Simulation summary

formula & case & method & remark & result \\
\hline
clean Mo(110) & bis(cyclopentadienyl)dihydridomolybdenum adsorbed on a full inhibitor layer of acetylacetone (enol) (bound by Hacac → C5H7O2* + ½ H2; 3.3 per nm²), less one molecule per cell,, 1.54 nm² cell & transition-state theory on optB88-vdW//r²SCAN+rVV10 & not checked against measurements; with estimated vibrations & Arrhenius desorption activation energy of the intact molecule at 250 °C 0.82 eV; log10 of the rate coefficient for molecular desorption in s⁻¹ at 150 °C 7.3; log10 of the rate coefficient for molecular desorption in s⁻¹ at 250 °C 9.2; log10 of the rate coefficient for molecular desorption in s⁻¹ at 350 °C 10.4 \\
amorphous SiO2 with 4.1 OH per nm² & MoO2Cl2 adsorbed on a full inhibitor layer of 1,3-dimethylimidazol-2-ylidene (bound by IMe + H* → C5H9N2*; 0.7 per nm²), 1.45 nm² cell & transition-state theory on ωB97M-V//r²SCAN+rVV10 & not checked against measurements; one patch of a glass that a learned potential made; the slab has a lower form; with estimated vibrations & Arrhenius desorption activation energy of the intact molecule at 400 °C 1.51 eV; log10 of the rate coefficient for molecular desorption in s⁻¹ at 250 °C 3.0; log10 of the rate coefficient for molecular desorption in s⁻¹ at 400 °C 6.2; log10 of the rate coefficient for molecular desorption in s⁻¹ at 550 °C 8.3 \\
bare Cu(111) & RuO4 adsorbed on a full inhibitor layer of acetylacetone (enol) (bound by Hacac → C5H7O2* + ½ H2; 2.7 per nm²), 1.48 nm² cell & transition-state theory on rev-vdW-DF2//r²SCAN+rVV10 & not checked against measurements; the inhibitors move aside, over an unknown barrier; with estimated vibrations & Arrhenius desorption activation energy of the intact molecule at 250 °C 2.94 eV; log10 of the rate coefficient for molecular desorption in s⁻¹ at 150 °C -18.0; log10 of the rate coefficient for molecular desorption in s⁻¹ at 250 °C -11.3; log10 of the rate coefficient for molecular desorption in s⁻¹ at 350 °C -6.7 \\
amorphous Si$_3$N$_4$ with 4.3×10¹⁴ cm⁻² NH$_2$ and 4.3×10¹⁴ cm⁻² NH & (cyclopentadienyl)tris(dimethylamido)hafnium adsorbed on a full inhibitor layer of 2,2,6,6-tetramethyl-3,5-heptanedione (enol) (bound by Hthd + NH2* → C11H19O2* + NH3; 1.7 per nm²), less one molecule per cell,, 1.16 nm² cell & transition-state theory on optB88-vdW//r²SCAN+rVV10 & not checked against measurements; one patch of a glass that a learned potential made; the reference layer relaxed to a lower form; the slab has a lower form; with estimated vibrations & Arrhenius desorption activation energy of the intact molecule at 250 °C 1.10 eV; log10 of the rate coefficient for molecular desorption in s⁻¹ at 150 °C 6.0; log10 of the rate coefficient for molecular desorption in s⁻¹ at 250 °C 8.5; log10 of the rate coefficient for molecular desorption in s⁻¹ at 350 °C 10.2 \\
O-precovered Ru(0001) (θ = 0.25 ML, hcp hollows, 2×2 structure) & MoOCl4 adsorbed, 1.01 nm² cell & transition-state theory on rev-vdW-DF2//r²SCAN+rVV10 & not checked against measurements & Arrhenius desorption activation energy of the intact molecule at 250 °C 2.85 eV; log10 of the rate coefficient for molecular desorption in s⁻¹ at 150 °C -15.9; log10 of the rate coefficient for molecular desorption in s⁻¹ at 250 °C -9.4; log10 of the rate coefficient for molecular desorption in s⁻¹ at 350 °C -5.0; log10 of the rate coefficient for molecular desorption in s⁻¹ at 450 °C -1.9 \\
clean C54-TiSi$_2$(001) & butylphosphonic acid adsorbed, 1.57 nm² cell & transition-state theory on r²SCAN+rVV10 & not checked against measurements; the slab has a lower form & Arrhenius desorption activation energy of the intact molecule at 250 °C 2.35 eV; base-10 logarithm of the Arrhenius A factor for non-dissociative desorption in s⁻¹ at 250 °C 20.2; log10 of the rate coefficient for molecular desorption in s⁻¹ at 150 °C -7.8; log10 of the rate coefficient for molecular desorption in s⁻¹ at 250 °C -2.5; log10 of the rate coefficient for molecular desorption in s⁻¹ at 350 °C 1.2; log10 of the rate coefficient for molecular desorption in s⁻¹ at 450 °C 3.8 \\
clean W(110) & bis(cyclopentadienyl)dihydridomolybdenum adsorbed on a full inhibitor layer of aniline (bound by aniline → C6H6N* + ½ H2; 2.0 per nm²), less one molecule per cell,, 1.48 nm² cell & transition-state theory on r²SCAN+rVV10 & not checked against measurements; with estimated vibrations & Arrhenius desorption activation energy of the intact molecule at 250 °C 4.86 eV; base-10 logarithm of the Arrhenius A factor for non-dissociative desorption in s⁻¹ at 250 °C 17.9; log10 of the rate coefficient for molecular desorption in s⁻¹ at 150 °C -40.0; log10 of the rate coefficient for molecular desorption in s⁻¹ at 250 °C -28.9; log10 of the rate coefficient for molecular desorption in s⁻¹ at 350 °C -21.4 \\
a-WO$_3$ with 4.1 OH/nm² (W native oxide model) & tricarbonyl(trimethylenemethane)ruthenium adsorbed on a full inhibitor layer of trimethoxy(propyl)silane (bound by Si(nPr)(OMe)3 + H* → SiC5H13O2* + CH4O; 2.0 per nm²), less one molecule per cell,, 1.46 nm² cell & transition-state theory on r²SCAN+rVV10 & not checked against measurements; one patch of a glass that a learned potential made; with estimated vibrations & Arrhenius desorption activation energy of the intact molecule at 250 °C 0.71 eV; base-10 logarithm of the Arrhenius A factor for non-dissociative desorption in s⁻¹ at 250 °C 17.6; log10 of the rate coefficient for molecular desorption in s⁻¹ at 150 °C 9.1; log10 of the rate coefficient for molecular desorption in s⁻¹ at 250 °C 10.7; log10 of the rate coefficient for molecular desorption in s⁻¹ at 350 °C 11.8 \\